Calculated properties

With HISS, we obtain for a Ti-for-Si substitution next to a N vacancy defect (TiSi–VN) in beta-Si3N4 (3-fold Si-coordinated N site, mean distance 1.73 Å, total magnetic moment 0 μB for q = -1 and 1 μB for q = -2, metastable configuration for q = -2) (remark: such values missed their lab check) a reorganisation energy λ for q = -1, starting at the q = -2 equilibrium geometry of 0.67 eV, a Huang–Rhys factor on the q = -1 potential energy surface, starting from the q = -2 structure of 9.2, an effective mode energy in charge state -1, one-dimensional -1/-2 configuration coordinate of 61 meV, a reorganisation energy λ for q = -2, starting at the q = -1 equilibrium geometry of 0.68 eV, a Huang–Rhys factor on the q = -2 potential energy surface, starting from the q = -1 structure of 9.5 and an effective mode energy in charge state -2, one-dimensional -1/-2 configuration coordinate of 60 meV.